Simulation summary

formula	symmetry	theory	result
SrMgPt2Si2	P-3m1	PET-OMAD-S (machine-learned potential)	stiffness matrix element C44 35.75 GPa; Poisson's ratio (Voigt–Reuss–Hill average) 0.287; polycrystalline longitudinal sound velocity 4.334 km s⁻¹; aggregate shear-wave velocity VS 2.369 km s⁻¹; elastic Debye temperature θD 295.7 K
Hg3S2Se	P31m	Stillinger-Weber (force field)	stiffness matrix element C44 20.08 GPa; Poisson's ratio (Voigt–Reuss–Hill average) 0.341; polycrystalline longitudinal sound velocity 3.412 km s⁻¹; aggregate shear-wave velocity VS 1.678 km s⁻¹; elastic Debye temperature θD 189.1 K
NbRu2Cu	Fm-3m, #225	GGA-PBEsol	stiffness matrix element C44 127.0 GPa; direction-averaged ωp 5.442 eV; ⟨ρλ⟩ (orientational average) 6.810 10⁻¹⁶ Ω m²; Poisson's ratio (Voigt–Reuss–Hill average) 0.376
CsScMnCl6	P312	GGA-PBEsol	stiffness matrix element C44 6.34 GPa; maximum spin magnetic moment on a single atom 4.432 μB; Poisson's ratio (Voigt–Reuss–Hill average) 0.326; polycrystalline longitudinal sound velocity 3.176 km s⁻¹; aggregate shear-wave velocity VS 1.613 km s⁻¹; elastic Debye temperature θD 171.0 K
MoSi4C5	P3m1, #156	MACE-MPA-0 (machine-learned potential)	stiffness matrix element C44 81.67 GPa; Poisson's ratio (Voigt–Reuss–Hill average) 0.258; polycrystalline longitudinal sound velocity 9.152 km s⁻¹; aggregate shear-wave velocity VS 5.230 km s⁻¹; elastic Debye temperature θD 779.1 K
CsRbK2OI2	I4mm	SevenNet-l3i5 (machine-learned potential)	stiffness matrix element C44 0.79 GPa; Poisson's ratio (Voigt–Reuss–Hill average) 0.366
BaFe2Si2N	I4/mmm, #139	MACE-MPA-0 (machine-learned potential)	stiffness matrix element C44 45.83 GPa; Poisson's ratio (Voigt–Reuss–Hill average) 0.297; polycrystalline longitudinal sound velocity 5.201 km s⁻¹; aggregate shear-wave velocity VS 2.795 km s⁻¹; elastic Debye temperature θD 368.7 K
HgGeF6	R-3	PET-MAD-S 1.6 (machine-learned potential)	stiffness matrix element C44 17.98 GPa; Poisson's ratio (Voigt–Reuss–Hill average) 0.325; polycrystalline longitudinal sound velocity 2.684 km s⁻¹; aggregate shear-wave velocity VS 1.367 km s⁻¹; elastic Debye temperature θD 192.0 K
alpha-AlF3	-	r²SCAN	stiffness matrix element C44 89.21 GPa; highest Γ-point phonon frequency of the simulation cell 711.5 cm^-1; Poisson's ratio (Voigt–Reuss–Hill average) 0.005; polycrystalline longitudinal sound velocity 6.597 km s⁻¹; aggregate shear-wave velocity VS 4.654 km s⁻¹; elastic Debye temperature θD 682.1 K
BaSrAsBr	R3m, #160	PET-OMAD-S (machine-learned potential)	stiffness matrix element C44 8.22 GPa; Poisson's ratio (Voigt–Reuss–Hill average) 0.296; polycrystalline longitudinal sound velocity 2.987 km s⁻¹; aggregate shear-wave velocity VS 1.608 km s⁻¹; elastic Debye temperature θD 163.5 K
Mg2NiAg3	R-3m	PET-OMat-S (machine-learned potential)	stiffness matrix element C44 25.61 GPa; Poisson's ratio (Voigt–Reuss–Hill average) 0.337; polycrystalline longitudinal sound velocity 4.224 km s⁻¹; aggregate shear-wave velocity VS 2.095 km s⁻¹; elastic Debye temperature θD 267.2 K
CaAgSeBr	R-3m	SevenNet-0+D3(BJ) (machine-learned potential)	stiffness matrix element C44 14.14 GPa; Poisson's ratio (Voigt–Reuss–Hill average) 0.314
MgRh2Ga	Fm-3m, #225	r²SCAN	stiffness matrix element C44 99.80 GPa; Poisson's ratio (Voigt–Reuss–Hill average) 0.274; polycrystalline longitudinal sound velocity 5.788 km s⁻¹; aggregate shear-wave velocity VS 3.228 km s⁻¹; elastic Debye temperature θD 445.3 K
Pt4Cu3	R3, #146	EAM (force field)	stiffness matrix element C44 45.01 GPa; Poisson's ratio (Voigt–Reuss–Hill average) 0.383; polycrystalline longitudinal sound velocity 4.007 km s⁻¹; aggregate shear-wave velocity VS 1.746 km s⁻¹; elastic Debye temperature θD 248.7 K
FeCo2Pt	P4/mmm, #123	EAM (force field)	stiffness matrix element C44 88.35 GPa; Poisson's ratio (Voigt–Reuss–Hill average) 0.378; polycrystalline longitudinal sound velocity 4.375 km s⁻¹; aggregate shear-wave velocity VS 1.936 km s⁻¹; elastic Debye temperature θD 285.2 K
NbAu4	I4/m, #87	PET-OMat-S (machine-learned potential)	stiffness matrix element C44 47.02 GPa; Poisson's ratio (Voigt–Reuss–Hill average) 0.399; polycrystalline longitudinal sound velocity 3.413 km s⁻¹; aggregate shear-wave velocity VS 1.401 km s⁻¹; elastic Debye temperature θD 180.8 K
Ga3AlAs3Sb	R3m, #160	LDA	stiffness matrix element C44 36.05 GPa; Poisson's ratio (Voigt–Reuss–Hill average) 0.256; Vickers hardness (empirical model) 5.948 GPa; polycrystalline longitudinal sound velocity 4.844 km s⁻¹; aggregate shear-wave velocity VS 2.776 km s⁻¹; elastic Debye temperature θD 319.8 K
PoGa2S4	I4/m, #87	rVV10+SOC	stiffness matrix element C44 14.63 GPa; highest Γ-point phonon frequency of the simulation cell 370.6 cm^-1; Poisson's ratio (Voigt–Reuss–Hill average) 0.196; polycrystalline longitudinal sound velocity 3.265 km s⁻¹; aggregate shear-wave velocity VS 2.007 km s⁻¹; elastic Debye temperature θD 225.5 K
K2PbSnCl6	R3, #146	MACE-MPA-0 (machine-learned potential)	stiffness matrix element C44 7.55 GPa; Poisson's ratio (Voigt–Reuss–Hill average) 0.366; polycrystalline longitudinal sound velocity 2.681 km s⁻¹; aggregate shear-wave velocity VS 1.233 km s⁻¹; elastic Debye temperature θD 127.6 K
Cd2Hg2STe3	P3m1, #156	LDA	stiffness matrix element C44 11.66 GPa; Poisson's ratio (Voigt–Reuss–Hill average) 0.369; polycrystalline longitudinal sound velocity 3.103 km s⁻¹; aggregate shear-wave velocity VS 1.413 km s⁻¹; elastic Debye temperature θD 150.4 K
Au2HgSiTe4	I-42m, #121	GGA-PBEsol	stiffness matrix element C44 24.33 GPa; Poisson's ratio (Voigt–Reuss–Hill average) 0.369; polycrystalline longitudinal sound velocity 3.118 km s⁻¹; aggregate shear-wave velocity VS 1.419 km s⁻¹; elastic Debye temperature θD 152.8 K
Ra4AsP3H4	R3m, #160	PET-MAD-S 1.6 (machine-learned potential)	stiffness matrix element C44 19.56 GPa; highest Γ-point phonon frequency of the simulation cell 2212 cm^-1; energy of mixing ΔE_mix (reference states: RaAsH and RaPH, both in space group R3m) 3.108 meV atom⁻¹; Poisson's ratio (Voigt–Reuss–Hill average) 0.350; polycrystalline longitudinal sound velocity 2.841 km s⁻¹; aggregate shear-wave velocity VS 1.365 km s⁻¹
AgSiSb	R3m	PET-OMat-S (machine-learned potential)	stiffness matrix element C44 5.77 GPa; Poisson's ratio (Voigt–Reuss–Hill average) 0.321
CdInPS	R3m, #160	PET-OMAD-S (machine-learned potential)	stiffness matrix element C44 20.79 GPa; Poisson's ratio (Voigt–Reuss–Hill average) 0.320; polycrystalline longitudinal sound velocity 4.414 km s⁻¹; aggregate shear-wave velocity VS 2.271 km s⁻¹; elastic Debye temperature θD 258.6 K